Simulation summary

HSE06 run on monoclinic Fe₃Al₄ in C2/m (remark: doubtful: it includes the strain energy of another functional's geometry) finished: ΔHf = -0.17 eV atom⁻¹
HSE03 run on tetragonal TiTa₅Pt₂ in P4̄m2 finished: density of electronic states g(E) within roughly 0.4 eV on either side of the Fermi level = 0.666 states/eV per atom
PET-OMAD-S (machine-learned potential) run on orthorhombic Al₃In₃P₂As₃Sb in Pmm2 finished: compression modulus = 61 GPa
r2SCAN run on zircon scandium orthovanadate, (110) face, t_film = 4.8 Å finished: E_surf = 0.87 J/m^2
r2SCAN run on hexagonal CoPt₅ in P6̄2m, (101̄0) face, t_film = 4.1 Å finished: mean NN distance = 2.583 angstrom, film thickness measured between the outermost atomic centers = 2.572 angstrom, shortest interatomic distance = 2.551 angstrom
r²SCAN+SOC run on tetragonal NbRh₂Pt in P4/mmm, Ti_Nb defect, substituted fraction x = 1/8 finished: density of electronic states g(E) within roughly 0.4 eV on either side of the Fermi level = 0.561 states/eV per atom
r²SCAN+rVV10 run on trigonal Ba₂YS₃ in P3̄m1, (112̄0) face, t_film = 12.5 Å finished: density of electronic states g(E) within roughly 0.2 eV on either side of the Fermi level = 0.423 states/eV per atom
rVV10 run on monoclinic TiNiSnS₃ in P2₁/m finished: shear modulus (VRH average) = 22.61 GPa, Young's modulus (Voigt–Reuss–Hill average) = 58.17 GPa, νH = 0.286
HSEsol run on rhombohedral MgAg₄Al₂ in R3̄m finished: density of electronic states g(E) within roughly 0.4 eV on either side of the Fermi level = 0.208 states/eV per atom
PBEsol run on In5GaP6 in P1, S substituting for P (site 2 of 3), 1 in 18 (remark: doubtful) finished: energy of substitution = 0.12 eV
r2SCAN run on tetragonal CrPtPd₆ in P4/mmm, neutral V_Pd defect (site 2 of 2), 32-atom supercell (remark: doubtful) finished: total magnetic moment per cell = 8.636 μ_B
HSE06 run on monoclinic FeTeO₃F in P2₁/c, neutral V_O defect (site 3 of 3), 48-atom supercell (remark: not the ground state) finished: calculated energy gap between occupied and unoccupied states = 1.027 eV, total magnetic moment per cell = 38 μ_B, max. atomic spin moment ms = 4.197 μ_B
r²SCAN+D3(BJ)-ATM run on TiMo3S4Se2Te2 in Cm (remark: doubtful: it includes the strain energy of another functional's geometry) finished: ΔHf = -0.84 eV atom⁻¹
HSE06 run on monoclinic ordered GaP₀.₇₅Sb₀.₂₅ in Cm finished: shortest interatomic distance = 2.338 angstrom
r²SCAN+D3(BJ)-ATM run on Na2ZrCl6 in R-3 (remark: doubtful) finished: electron effective mass = 3.50 m0
r2SCAN run on hexagonal ordered Ba₀.₇₅Ca₀.₂₅ in P6̄m2, (112̄0) face, t_film = 6.3 Å (remark: doubtful: a label or description may not fit the structure that was computed) finished: work function φ = 2.38 eV